Simulation summary

r2SCAN+rVV10 predicts that I adsorbed on clean NiAl(110), coverage 4.3 nm⁻² (periodic surface cell, 0.92 nm² in area) has a mean Bader charge (added I bonded to 1 Al and 2 Ni) of -0.45 e, a mean I-Ni bond length (added I bonded to 1 Al and 2 Ni) of 2.652 Å and a mean I-Al bond length (added I bonded to 1 Al and 2 Ni) of 2.876 Å.

r2SCAN+rVV10 predicts that bare Cu(100) following hydrogen adsorption, 1.0 × 10¹⁴ cm⁻² H added (periodic surface cell, 1.01 nm² in area) has a mean QTAIM (Bader) atomic charge of added H bonded to 4 Cu of -0.30 e and a d(H-Cu), mean for added H bonded to 4 Cu of 1.861 Å.

r2SCAN+rVV10 predicts that bare Pt(110) following chlorine adsorption, 2.3 × 10¹⁴ cm⁻² Cl added (periodic surface cell, 0.87 nm² in area) (remark: its electronic state is in doubt; r2SCAN+rVV10's magnetism here may be an artefact) has a mean QTAIM (Bader) atomic charge of added Cl bonded to 2 Pt of -0.32 e and a d(Cl-Pt), mean for added Cl bonded to 2 Pt of 2.365 Å.

r2SCAN+rVV10 predicts that OH-terminated β-Ga₂O₃(010) (5.8 terminal and 5.8 bridging groups per nm²) after exchange of 2.9 OH groups per nm² for chlorine (periodic surface cell, 1.37 nm² in area) has a mean QTAIM (Bader) atomic charge of added Cl bonded to 1 Ga of -0.64 e and a d(Cl-Ga), mean for added Cl bonded to 1 Ga of 2.228 Å.

r2SCAN+rVV10 predicts that monoclinic HfO₂(1̄11) bearing 2.3 terminal and 2.3 bridging OH groups per nm², after uptake of 3.1 HF per nm² (periodic surface cell, 1.31 nm² in area) has a mean QTAIM (Bader) atomic charge of added F bonded to 1 Hf of -0.78 e and a d(F-Hf), mean for added F bonded to 1 Hf of 2.033 Å.

r2SCAN+rVV10 gives 4H-SiC(0001), with one H on each top Si atom, after adsorbing 6.1 H per nm² (periodic surface cell, 0.98 nm² in area) (remark: a rebuilt layer, which a real surface needn't reach; on the hexagonally stacked one of this polytype's two terraces) a mean QTAIM (Bader) atomic charge of added H bonded to 1 C of 0.02 e and a d(H-C), mean for added H bonded to 1 C of 1.089 Å.

r2SCAN+rVV10 predicts that the clean (100) surface of cubic TaN after uptake of 7.8 Cl atoms/nm² (periodic surface cell, 0.77 nm² in area) (remark: r2SCAN+rVV10's magnetism here may be an artefact; the starting surface has a lower form) has a mean QTAIM (Bader) atomic charge of added Cl bonded to 1 Ta of -0.54 e and a d(Cl-Ta), mean for added Cl bonded to 1 Ta of 2.314 Å.

r2SCAN+rVV10 gives a rearranged form of fluorinated rutile TiO2(110), with terminal F and bridging F, after adsorbing 1.7 HF per nm² (1.15 nm² cell) (remark: a rebuilt layer, which a real surface needn't reach; sensitive to the slab's thickness) a mean QTAIM (Bader) atomic charge of added F bonded to 1 Ti of -0.56 e and a d(F-Ti), mean for added F bonded to 1 Ti of 1.736 Å.